{"formula": "Ag8Ru8O27 (silver ruthenium oxide)", "sg": "P1", "case": "point defect v_O (q = 0)", "xc": "r2SCAN", "total magnetic moment change ΔM upon vacancy formation [μ_B]": 0.72}
{"formula": "HfTe", "sg": "I41md", "xc": "r2SCAN+rVV10", "mean atomic volume [Å³/atom]": 23.2}
{"formula": "ordered Ge0.5Si0.5O2", "sg": "P2_1", "xc": "r2SCAN", "theoretical density [g/cm3]": 3.15, "formation energy ΔEcp relative to the most competing phases [meV per atom]": 45, "energy of cohesion [eV/atom]": 5.69}
{"formula": "GdIn13Se21 (gadolinium indium selenide)", "sg": "R3", "xc": "r2SCAN+rVV10", "mean atomic volume [Å³/atom]": 27.8}
{"formula": "TiIrO4 (titanium iridium oxide)", "sg": "Cmmm", "case": "(100) surface plane", "xc": "r2SCAN", "H2 adsorption energy ΔE_ads in the molecular state from r2SCAN [eV]": -0.18}
{"formula": "Cd2ZnTeSe2", "sg": "P3m1", "case": "(11-20) surface plane", "xc": "r2SCAN+rVV10", "valence band maximum below the vacuum level [eV]": 5.75}
{"formula": "Zn2SiS4", "sg": "C2", "xc": "HSE06", "computed electronic band gap [eV]": 3.40}
{"formula": "Cs4Mg3GeI12", "sg": "R-3m", "xc": "HSE06", "computed electronic band gap [eV]": 2.69}
{"formula": "V3Se4", "sg": "P63/m", "case": "(11-20) surface", "xc": "PBEsol", "vacuum work function [eV]": 4.72}
{"formula": "Cs2CoTe3O12", "sg": "R-3m", "xc": "r2SCAN+U", "maximum local magnetic moment [μ_B]": 1.05, "net magnetization [T]": 0.00, "min(E_non-FM) − EFM [meV per magnetic atom]": -2}
{"formula": "Hf3Ge4SbTe", "sg": "Cmcm", "xc": "r2SCAN", "B0 [GPa]": 106}
{"formula": "Co-Al compound CoAl2", "sg": "Fm-3m", "case": "(311) surface plane, spin-paired calculation", "xc": "r2SCAN", "surface energy σ [J/m^2]": 1.63}
{"formula": "Hf-Pd compound HfPd2", "sg": "I4/mmm", "case": "(001) surface plane", "xc": "r2SCAN", "vacuum work function [eV]": 4.48}
{"formula": "Sc4Zr2Cu8Be12Zn3", "sg": "I4/mmm", "xc": "r2SCAN", "mean atomic volume [Å³/atom]": 12.5}
{"formula": "YPb2Ge (yttrium lead germanide)", "sg": "Cmcm", "xc": "LDA", "rigidity modulus [GPa]": 22, "Young's modulus E [GPa]": 59}
{"formula": "BaSrZr8Tc6Bi2", "sg": "Pmma", "xc": "r2SCAN", "rigidity modulus [GPa]": 40, "Young's modulus E [GPa]": 101}
{"formula": "K4Ba(CN2)2S", "sg": "I4/mmm", "xc": "r2SCAN", "rigidity modulus [GPa]": 25, "Young's modulus E [GPa]": 63}
{"formula": "Hf2SnB3 (hafnium tin boride)", "sg": "P-3m1", "xc": "r2SCAN", "net magnetic moment μ [μ_B/atom]": 0.00}
{"formula": "NaNi2CoO4 (sodium nickel cobalt oxide)", "sg": "P2_1/m", "xc": "r2SCAN+U+rVV10", "mean atomic volume [Å³/atom]": 9.1}
{"formula": "Li2WO4·H2O", "sg": "Pna2_1", "xc": "r2SCAN", "mean atomic volume [Å³/atom]": 12.7}
{"formula": "ZrPdSb", "sg": "Pnma", "xc": "r2SCAN", "theoretical density [g/cm3]": 8.97, "formation energy ΔEcp relative to the most competing phases [meV per atom]": 29, "energy of cohesion [eV/atom]": 4.92, "density of states at the Fermi energy [per eV per atom]": 0.41}
{"formula": "SnSe2", "sg": "Pnma", "xc": "r2SCAN+rVV10", "rigidity modulus [GPa]": 18, "Young's modulus E [GPa]": 48}
{"formula": "Sc2ZrN (scandium zirconium nitride)", "sg": "Immm", "case": "(001) surface plane", "xc": "r2SCAN", "vacuum work function [eV]": 3.27}
{"formula": "Zn3BeTe4 (zinc beryllium telluride)", "sg": "R3m", "xc": "r2SCAN+rVV10", "net magnetic moment μ [μ_B/atom]": 0.00}